DFT results

## monoclinic CuSO4 (space group P2_1/m, no. 11), nanosheet, 1L
r2SCAN+D4 results
remark: not the ground state; doubtful
m_e*: 4.27 m₀

## SrZn2F6 (space group P-31m)
r²SCAN results
m_e*: 0.53 m₀